Calculated properties

According to PET-OMat-S (machine-learned potential), Cl incorporated on the Se sublattice in silicon diselenide (space group C2/c) (on 1 of 24 sublattice sites) (remark: doubtful: it includes the strain energy of another functional's geometry) has a substitution energy of 0.2 eV.
According to PBEsol, the (111) surface of Li2O (space group Fm-3m) (7.9 Å film) has a surface energy of 0.6 J/m2.
According to PBE, the (11-20) surface plane of rhombohedral antimony (space group R-3m) (13.1 Å thick) (remark: doubtful) has a density of states within about 0.2 eV of the Fermi energy of 0.235 states/eV per atom.
According to PBE, O substituting for N in MoN (space group P63/mmc) (25% O) has a density of states within about 0.4 eV of the Fermi energy of 0.590 states/eV per atom.